At the DFT-PBEsol level, Hg₃S₂Se [Cmc2₁] shows a softest optical mode frequency at q = 0 (negative if unstable) of 22.55 cm^-1.

At the PET-MAD-S 1.6 (machine-learned potential) level, Br₆NaRb₂Rh [P3̄m1] shows a softest optical mode frequency at q = 0 (negative if unstable) of 18.05 cm^-1.